With r2SCAN with HSE06 band edges, we obtain for a H interstitial defect in Ba2SrSeO6 (Fm-3m, No. 225) (remark: further charges may be stable) an ε(1+/1-) − Ev of 3.09 eV and an Ec − ε(1+/1-) of 1.48 eV.
With r²SCAN, we obtain for the (101) surface of Ba2SrRuO6 (I4/m) (ending in Sr over O and, on the other side, ending in O over Ba, O and O) an averaged surface energy E_surf of 1.00 J m⁻² and a directionally averaged mean tensile surface stress f of 1.4 N/m.
Calculations on the Ba3In2O6(001) surface (I4/mmm, No. 139) (outermost layer O, subsurface Ba, from the bulk band edges) with r²SCAN yield an electron affinity χ of 3.06 eV.
Calculations on Fe migration by the interstitial mechanism in HfO2 (P21/c) (monoclinic, charge 0, unpaired electrons: 2) with r²SCAN yield a barrier to migration along the (1 0 0) plane of 2.36 eV and an upper bound on the 3D migration barrier of 2.82 eV.
With HSE06, we obtain for the (010) surface of YVO4 (Cmcm) (ending in half a plane of Y over 2 O, from the bulk band edges) an electron affinity χ of 3.03 eV.
Calculations on C at the N position in CdGeN2 (Pna2_1, No. 33) (Wyckoff position 4a (0.11, 0.16, 0.42)) with r2SCAN with HSE06 band edges yield a number of singly occupied orbitals in the +3 charge state of 0.00, a number of singly occupied orbitals in the +1 charge state of 2, a number of singly occupied orbitals in the 0 charge state of 1 and a number of singly occupied orbitals in the -1 charge state of 0.00.
Calculations on La at the Ca position in tetragonal CaWO4 with r2SCAN with HSE06 band edges (remark: further charges may be stable) yield a photoluminescence linewidth at 300 K for recombination of a valence-band hole with the defect in charge state 0 of 0.69 eV.
Calculations on the Mg2NiO3(010) surface (Immm, No. 71) (outermost layer Mg2NiO3, subsurface Mg2NiO3, from the bulk band edges) with r2SCAN+U yield an electron affinity χ of 1.07 eV.
With r2SCAN+rVV10, we obtain for Bi2MnTe4 (R-3m, No. 166) an exfoliation energy (E_exf) of 18.6 meV/Å², an E_exf of 43 meV atom⁻¹ and a monolayer IP of 5.06 eV.
Calculations on an isolated Co impurity in anti-CdI2-type Ta2C with r²SCAN (remark: it replaces Ta) yield an enthalpy of dissolution per solute atom at saturation of 2.21 eV, a misfit volume ΔV of -4.4 Å³ per solute atom and an impurity magnetic moment of 1.6 μ_B.
With r2SCAN with HSE06 band edges, we obtain for K at the Ba position in BaSc2Si3O10 (P2_1/m, No. 11) (at the defect's most favorable μ limit) (remark: further charges may be stable) a charge-state 0 formation energy (EF at the VB maximum) of 1.51 eV and a charge-state -1 formation energy (EF at the VB maximum) of 2.93 eV.
With r²SCAN, we obtain for the columbite MgNb2O6(110) surface (outermost layer O, subsurface O and MgNb, from the bulk band edges) an electron affinity χ of 3.34 eV.